Simulation summary

crystal	space group	system	functional	volume [Å³/atom]
InAlTe2	R3m, No. 160	-	DFT-PBEsol	27.3
C3H5NTe2	P-1, No. 2	at p = 1 GPa	rVV10	13.8